Q: What does N12 give for TiSi4TaC6 (space group P3m1, no. 156) (+1.2% biaxial strain in the (10-10) plane)?
A: The average volume per atom is 11.2 A^3/atom.

Task: estimate the DFT (LDA) result for PbAg4SiS6 (space group Cm, no. 8).
Answer: formation enthalpy -0.31 eV atom⁻¹

Q: What does PET-MAD-S 1.6 (machine-learned potential) give for TaWN2 (space group P3m1, no. 156)?
A: The average volume per atom is 12.4 A^3/atom.

Q: What does DFT-r2SCAN give for BaSrZrPdO6 (space group F-43m)?
A: The ⟨ε∞⟩ is 6.104, the long-wavelength index of refraction (isotropic average) is 2.471 and the extraordinary minus ordinary refractive index is 0.000.

Q: What does RS-DDH give for ScYNa2SeS3 (space group Pm, no. 6)?
A: The theoretical band-gap energy is 3.10 eV.

Task: estimate the PBEsol+SOC result for Si3GeSn2 (space group P3m1, no. 156) (-1.5% biaxial strain in the (0001) plane).
Answer: mean density of states in a window of roughly ±0.2 eV centred on EF 0.037 states/eV per atom

Q: What does DFT-HSE06 give for PdCo2FeN (space group P4/mmm, no. 123) (+1.12% shear strain between [110] and [001]) (remark: doubtful: the differences between the cells may be largely numerical noise or rounding; without LO-TO splitting)?
A: The highest optical phonon frequency at Γ is 689 cm-1.

Q: What does mBEEF give for CdRh2Sn (space group Fm-3m)?
A: The mean density of states in a window of roughly ±0.2 eV centred on EF is 0.632 states/eV per atom and the ⟨vF⟩ is 3.728 10⁵ m/s.